We ran r2SCAN+rVV10 on a freestanding Hf0.5Zr0.5O2 membrane with (010) faces and 6 cation layers, derived from the monoclinic P21/c polymorph (alternating Hf and Zr planes, 1 O adsorbed as peroxide on each surface per 27 Å² cell) (remark: not checked against measurements) and found that its percentage change from bulk in the separation of cation layers 1 and 2 (labelled from the surface inwards, mean of upper and lower faces) is -8.6 %, its percentage change from bulk in the separation of cation layers 2 and 3 (labelled from the surface inwards, mean of upper and lower faces) is 1.8 % and its percentage change from bulk in the separation of cation layers 3 and 4 (labelled from the surface inwards, mean of upper and lower faces) is -0.7 %. When a freestanding polar orthorhombic (Pmn2_1) HfO2 (110) slab with 5 cation layers (indices based on a 3.4 × 5.1 × 3.8 Å unit cell, +3% in-plane biaxial strain, no adsorbates) is calculated with r2SCAN+rVV10 (remark: this method missed its lab check), the percentage change from bulk in the separation of cation layers 1 and 2 (labelled from the surface inwards, mean of upper and lower faces) is -0.7 % and the percentage change from bulk in the separation of cation layers 2 and 3 (labelled from the surface inwards, mean of upper and lower faces) is 0.2 %. We ran r2SCAN+rVV10 on a free-standing (110) film of 6 cation layers cut from tetragonal (P42/nmc) ZrO2 (indexed on a 3.6 × 3.6 × 5.2 Å cell, with 2 HCl taken up on each face per 26 Å² cell) (remark: not checked against measurements; it may have no barrier to the lower form; only metastable) and found that its percentage change from bulk in the separation of cation layers 1 and 2 (labelled from the surface inwards, mean of upper and lower faces) is -1.0 %, its percentage change from bulk in the separation of cation layers 2 and 3 (labelled from the surface inwards, mean of upper and lower faces) is 0.7 % and its percentage change from bulk in the separation of cation layers 3 and 4 (labelled from the surface inwards, mean of upper and lower faces) is 0.2 %. When a freestanding (100)-oriented cubic fluorite CeO2 (Fm-3m) film 6 cation layers thick (NH3 coverage of 1 per 29 Å² on each side) is calculated with r2SCAN+rVV10 (remark: not checked against measurements), the percentage change from bulk in the separation of cation layers 1 and 2 (labelled from the surface inwards, mean of upper and lower faces) is -0.7 %, the percentage change from bulk in the separation of cation layers 2 and 3 (labelled from the surface inwards, mean of upper and lower faces) is 0.1 % and the percentage change from bulk in the separation of cation layers 3 and 4 (labelled from the surface inwards, mean of upper and lower faces) is 0.0 %. We ran r2SCAN+rVV10 on a free-standing (111) film of 2 cation layers cut from brookite (Pbca) TiO2 (indexed on a 9.2 × 5.4 × 5.1 Å cell, bare) (remark: this method missed its lab check) and found that its relaxation of the metal-layer spacing d_1,2 compared with the bulk crystal (first layer on the side with the higher vacuum energy level) is -1.3 %.